* amorphous In-Ga-O with In:Ga = 1:5, Ga atom (bonded to 5 O; 3.78 Å from the defect) at an O vacancy holding one H (charge -1; as H on metal; the missing O was bonded to 1 In and 2 Ga; nearest metals Ga at 1.3 Å, Ga at 1.8 Å, In at 2.4 Å, Ga at 3.1 Å and Ga at 3.6 Å): HSE06 on r²SCAN geometries (remark: such values missed their lab check; a learned potential made the glass; the structure isn't a minimum in HSE06; it may ionize in a larger cell; metals trap two of the electrons, and in HSE06 such forms are almost never as stable as charge +1) ⁷¹Ga C_Q 9.8 MHz
* amorphous indium gallium zinc oxide with an atomic ratio of In:Ga:Zn = 1:4:1, Ga atom (bonded to 4 O; 3.19 Å from the defect) at interstitial H (charge -1; as a hydroxyl; nearest metals Ga at 2.4 Å, Ga at 2.4 Å, Ga at 2.5 Å, In at 2.6 Å and Ga at 2.8 Å): LAK on r²SCAN geometries (remark: such values missed their lab check; a learned potential made the glass; metals trap two of the electrons, and in HSE06 such forms are almost never as stable as charge +1; includes a lasting rearrangement of the glass) ⁷¹Ga C_Q 19.0 MHz
* amorphous In-Ga-O with In:Ga = 1:2, Ga atom (bonded to 5 O; 3.68 Å from the defect) at an O vacancy holding one H (charge +1; as H on metal; the missing O was bonded to 1 In and 2 Ga; nearest metals Ga at 1.9 Å, In at 2.3 Å, Ga at 2.5 Å, Ga at 2.8 Å and Ga at 3.5 Å): HSE06 on r²SCAN geometries (remark: such values missed their lab check; a learned potential made the glass; the sign means little, as η is near 1) ⁷¹Ga C_Q -23.5 MHz
* amorphous In-Ga-Zn oxide (In:Ga:Zn = 2:3:1), Ga atom (bonded to 5 O at 1.89 to 2.19 Å), defect-free, quenched sample 5: LAK on r²SCAN geometries (remark: such values missed their lab check; a learned potential made the glass) ⁷¹Ga C_Q -7.6 MHz
* amorphous Ga-Zn-O with Ga:Zn = 5:1, Ga atom (bonded to 4 O; 2.79 Å from the defect) at an O vacancy (charge +2; the missing O was bonded to 3 Ga; nearest metals Ga at 1.9 Å, Ga at 2.6 Å, Ga at 2.8 Å, Ga at 3.0 Å and Ga at 3.0 Å): HSE06 on r²SCAN geometries (remark: such values missed their lab check; a learned potential made the glass; includes a lasting rearrangement of the glass) ⁷¹Ga C_Q 18.4 MHz
* amorphous Ga-Zn-O with Ga:Zn = 2:1, Ga atom (bonded to 4 O; 2.51 Å from the defect) at interstitial H (charge +1; as a hydroxyl; nearest metals Zn at 2.4 Å, Ga at 2.5 Å, Ga at 2.8 Å, Ga at 2.8 Å and Ga at 2.9 Å): HSE06 on r²SCAN geometries (remark: such values missed their lab check; a learned potential made the glass; includes a lasting rearrangement of the glass) ⁷¹Ga C_Q -14.5 MHz
* amorphous Ga-Zn oxide (Ga:Zn = 1:1), Ga atom (bonded to 4 O; 3.66 Å from the defect) at an O vacancy (charge +2; the missing O was bonded to 2 Ga and 1 Zn; nearest metals Ga at 2.0 Å, Ga at 2.4 Å, Zn at 2.7 Å, Ga at 3.5 Å and Ga at 3.7 Å): LAK on r²SCAN geometries (remark: such values missed their lab check; a learned potential made the glass) ⁷¹Ga C_Q -20.4 MHz
* amorphous indium gallium zinc oxide with an atomic ratio of In:Ga:Zn = 1:3:2, Ga atom (bonded to 4 O; 3.48 Å from the defect) at interstitial H (charge -1; as H on metal; nearest metals In at 1.8 Å, In at 2.3 Å, Ga at 2.4 Å, Ga at 2.7 Å and Ga at 3.1 Å): HSE06 on r²SCAN geometries (remark: such values missed their lab check; a learned potential made the glass; usually not the lowest form at this charge; includes a lasting rearrangement of the glass) ⁷¹Ga C_Q -13.1 MHz
* non-crystalline Ga2O3, Ga atom (bonded to 5 O; 3.63 Å from the defect) at interstitial H (charge +1; as a hydroxyl; nearest metals Ga at 2.3 Å, Ga at 2.4 Å, Ga at 2.7 Å, Ga at 2.7 Å and Ga at 3.0 Å): HSE06 on r²SCAN geometries (remark: such values missed their lab check; a learned potential made the glass) ⁷¹Ga C_Q -12.7 MHz